Computed values

r2SCAN ΔSCF on r2SCAN+rVV10 geometries run on clean surface of InGaZnO4 in the amorphous phase, surface Ga atom (bonded to 4 O, and to I of the adsorbate; 1.8 Å below the adsorbate-free surface's top heavy atom) beside intact adsorbed SiH2I2, at a coverage of 0.86/nm² (remark: its lab check passed, but had no case like this; one small patch, and a learned potential made the glass; at best metastable, as a reacted form is lower) finished: Ga 2p3/2 chemical shift referenced to the substrate's own Ga 2p3/2 line = -0.16 eV, initial-state term of ΔE_B(Ga 2p3/2) relative to the substrate line = -0.20 eV, relaxation contribution to the Ga 2p3/2 chemical shift with respect to the substrate peak = 0.04 eV
r2SCAN ΔSCF on r2SCAN+rVV10 geometries run on Mo(110), with half a layer of O in threefold hollows (2×1), Ga atom (in C2H6Ga; bonded to 2 C, and to 2 O of the surface) of reacted GaMe3 (split into C2H6Ga (on O) and CH3 (on Mo)), coverage 0.89 per nm² (remark: not checked against measurements; other products may be lower) finished: core-level Ga 2p3/2 binding-energy shift (relative to Ga bonded to 3 C in gaseous GaMe3, after adding the adsorbate-free surface's work function) = -0.62 eV, initial-state part of the Ga 2p3/2 shift (relative to Ga bonded to 3 C in gaseous GaMe3, after adding the adsorbate-free surface's work function) = 1.28 eV, final-state (screening) part of the Ga 2p3/2 shift (relative to Ga bonded to 3 C in gaseous GaMe3, after adding the adsorbate-free surface's work function) = -1.90 eV
r2SCAN ΔSCF on r2SCAN+rVV10 geometries run on Si(100)-(2×1) with the dangling bond of every dimer atom saturated by one H, Ga atom (in C2H6Ga; bonded to 2 C, and to Si of the surface) of the adsorbed product of the step Si-H* + GaMe3 → Si-GaMe2* + CH4, at a coverage of 0.85/nm² (remark: not checked against measurements; the product may have lower forms) finished: chemical shift of the Ga 2p3/2 binding energy referenced to Ga bonded to 3 C in trimethylgallium (TMG) vapor = -1.35 eV, initial-state part of the Ga 2p3/2 shift (relative to Ga bonded to 3 C in gaseous GaMe3) = 0.84 eV, final-state (screening) part of the Ga 2p3/2 shift (relative to Ga bonded to 3 C in gaseous GaMe3) = -2.19 eV
PBEsol ΔSCF on r2SCAN+rVV10 geometries run on amorphous Al2O3 with 7.2 F per nm², Ga atom (bonded to 3 C, and to O of the surface) of intact adsorbed GaMe3, coverage 0.90 per nm² (remark: not checked against measurements; one small patch, and a learned potential made the glass; the surface is metastable, as it has a lower form; at best metastable, as a reacted form is lower; a bond of the surface opens) finished: chemical shift of the Ga 2p3/2 binding energy referenced to Ga bonded to 3 C in trimethylgallium (TMG) vapor = 0.80 eV
PBEsol ΔSCF on r2SCAN+rVV10 geometries run on bare GaAs(110), surface Ga atom (bonded to 3 As, and to O of the adsorbate; 0.5 Å below the adsorbate-free surface's top heavy atom; one of 2 alike) beside the adsorbed product of the step MoO2Cl2 → MoO2Cl* + Cl*, coverage 0.74 per nm² (remark: its lab check passed, but had no case like this; the product may have lower forms) finished: Ga 2p3/2 chemical shift referenced to the substrate's own Ga 2p3/2 line = 0.06 eV
PBEsol ΔSCF on r2SCAN+rVV10 geometries run on hydroxylated β-Ga2O3(010) surface with 5.8 terminal and 5.8 bridging OH groups per nm², surface Ga atom (bonded to 4 O; 1.6 Å below the surface's top heavy atom; one of 4 alike) (remark: its lab check passed, but had no case like this) finished: Ga 2p3/2 chemical shift referenced to the substrate's own Ga 2p3/2 line = 0.07 eV
r2SCAN ΔSCF on r2SCAN+rVV10 geometries run on clean GaN(10-10), surface Ga atom (bonded to 3 N, and to Cl of the adsorbate; 0.1 Å above the adsorbate-free surface's top heavy atom) beside reacted BCl3 (split into BCl2 (on N) and Cl (on Ga)), at a coverage of 1.01/nm² (remark: its lab check passed, but had no case like this; other products may be lower) finished: Ga 2p3/2 chemical shift referenced to the substrate's own Ga 2p3/2 line = -0.01 eV, initial-state term of ΔE_B(Ga 2p3/2) relative to the substrate line = -0.22 eV, relaxation contribution to the Ga 2p3/2 chemical shift with respect to the substrate peak = 0.21 eV
r2SCAN ΔSCF on r2SCAN+rVV10 geometries run on bare Cu(111) surface, Ga atom (bonded to 3 C, and to 3 Cu of the surface) of intact adsorbed GaEt3, at a coverage of 1.14/nm² (remark: not checked against measurements) finished: core-level Ga 2p3/2 binding-energy shift (relative to Ga bonded to 3 C in gaseous GaEt3, after adding the adsorbate-free surface's work function) = -2.38 eV, initial-state part of the Ga 2p3/2 shift (relative to Ga bonded to 3 C in gaseous GaEt3, after adding the adsorbate-free surface's work function) = 0.39 eV, final-state (screening) part of the Ga 2p3/2 shift (relative to Ga bonded to 3 C in gaseous GaEt3, after adding the adsorbate-free surface's work function) = -2.77 eV
RPBE ΔSCF on r2SCAN+rVV10 geometries run on bare Ir(111) surface, Ga atom (in C2H6Ga; bonded to 2 C, and to 3 Ir of the surface) of the adsorbed product of the step GaMe3 → GaMe2* + Me*, at a coverage of 0.98/nm² (remark: not checked against measurements; the product may have lower forms) finished: core-level Ga 2p3/2 binding-energy shift (relative to Ga bonded to 3 C in gaseous GaMe3, after adding the adsorbate-free surface's work function) = -1.75 eV
r2SCAN ΔSCF on r2SCAN+rVV10 geometries run on hydroxylated monoclinic HfO2(-111), with 2.3 terminal OH and 2.3 bridging OH per nm², Ga atom (bonded to 3 C, and to O of the surface) of intact adsorbed GaEt3, coverage 0.76 per nm² (remark: not checked against measurements) finished: core-level Ga 2p3/2 binding-energy shift (relative to Ga bonded to 3 C in gaseous GaEt3) = -1.79 eV, initial-state part of the Ga 2p3/2 shift (relative to Ga bonded to 3 C in gaseous GaEt3) = -0.73 eV, final-state (screening) part of the Ga 2p3/2 shift (relative to Ga bonded to 3 C in gaseous GaEt3) = -1.06 eV
PBEsol ΔSCF on r2SCAN+rVV10 geometries run on bare Ge(100), with buckled dimers (p(2×2)), Ga atom (in C2H6Ga; bonded to 2 C, and to Ge of the surface) of reacted GaMe3 (split into C2H6Ga (on Ge) and CH3 (on Ge)), coverage 0.78 per nm² (remark: not checked against measurements; other products may be lower) finished: chemical shift of the Ga 2p3/2 binding energy referenced to Ga bonded to 3 C in trimethylgallium (TMG) vapor = -1.46 eV
HSE06 ΔSCF on r2SCAN+rVV10 geometries run on a-Si3N4 surface at coverages of 4.3 nm⁻² for NH2 and 4.3 nm⁻² for NH, Ga atom (bonded to 3 C, and to N of the surface) of intact adsorbed GaEt3, at a coverage of 0.86/nm² (remark: not checked against measurements; one small patch, and a learned potential made the glass; the surface is metastable, as it has a lower form) finished: core-level Ga 2p3/2 binding-energy shift (relative to Ga bonded to 3 C in gaseous GaEt3) = -2.73 eV